DFT results

Compound, Symmetry, Case, Method, Remark, Surface energy [J m⁻²], expt.
NaBiSe2, "Fd-3m, no. 227", "(0 0 1) face, 15.1 Å thick layer", MACE-MPA-0 (machine-learned potential), -, 0.2, -
AgP2, "P21/c, no. 14", "(0 0 1) face, 10.7 Å thick layer", PET-OMAD-S (machine-learned potential), -, 1.1, -
L10 TiAl, -, "(1 0 1) face, 11.5 Å thick layer", r²SCAN, -, 1.9, -
InGaZnO4, "R3m, no. 160", "(11-20) face, 8.4 Å thick layer", GGA-PBE, -, 1.0, -
Zr3WRu2Si3, "Amm2, no. 38", "(0 1 0) face, 5.9 Å thick layer", GGA-PBEsol, -, 2.7, -
rutile GeO2, "P42/mnm, no. 136", "(0 0 1) face, 5.8 Å thick layer", GGA-PBE, -, 0.9, -
CsMnP, "P4/nmm, no. 129", "(1 0 0) face, 9.5 Å thick layer", LDA, doubtful: it includes the strain energy of another functional's geometry, 0.7, -
B31 NiSi, -, "(0 0 1) face, 5.6 Å thick layer", RPBE, doubtful: it includes the strain energy of another functional's geometry, 1.9, -
B1 SrSe, -, "(1 1 0) face, 6.6 Å thick layer", LAK, doubtful: it includes the strain energy of another functional's geometry, 0.9, -
WC-type TaN, -, "(11-20) face, 5.9 Å thick layer", GGA-PBE, doubtful: it includes the strain energy of another functional's geometry, 3.4, -
β-Si3N4, P63/m, "(0001) surface, 7.3 Å film", GGA-PBEsol, -, 2.9, Si3N4 (phase not stated): mean surface energy = 1.8 J/m² (clean powder surface)
PdNiGeSi, "Pmn21, no. 31", "(1 0 0) face, 10.1 Å thick layer", GGA-PBE, -, 1.3, -
CoNiGeSi, "P21/m, no. 11", "(0 1 0) face, 8.1 Å thick layer", MACE-MPA-0 (machine-learned potential), -, 1.7, -
face-centered cubic Co, -, "(1 1 1) face, 6.1 Å thick layer", EAM (force field), -, 2.4, "Co (Fm-3m): mean surface energy = 2.282 J/m² (high temperature, near melting point)"
Mn3Pt, "P63/mmc, no. 194", "(0001) face, 7.9 Å thick layer", PET-OMat-S (machine-learned potential), -, 2.2, -
Au, Fm-3m, "(111) surface, 7.1 Å film", GGA-PBEsol, -, 1.0, Au (Fm-3m): mean surface energy = 1.39 J/m² (at the melting point)
Ni4GeSi, "Pmn21, no. 31", "(0 1 0) face, 5.0 Å thick layer", PET-OMat-S (machine-learned potential), -, 1.8, -
MgZnO2, "Pmc21, no. 26", "(0 1 0) face, 16.8 Å thick layer", optB88-vdW, doubtful: it includes the strain energy of another functional's geometry, 1.6, -
SrCu2O3, Cmmm, "(100) surface, 5.9 Å film", r²SCAN, -, 1.0, -
NiSi2, Fm-3m, "(110) surface, 17.3 Å film", GGA-PBE, -, 1.1, -
V4GaS8, F-43m, "(001) surface, 14.6 Å film", GGA-PBE, -, 0.3, -
ThCo2As2, P4/nmm, "(100) surface, 8.3 Å film", GGA-PBEsol, -, 1.5, -
VMoO2, P-3m1, "(10-10) surface, 4.7 Å film", GGA-PBEsol, doubtful: it includes the strain energy of another functional's geometry, 0.2, -
TaGeSi, P3212, "(0001) surface, 13.3 Å film", GGA-PBEsol, -, 2.3, -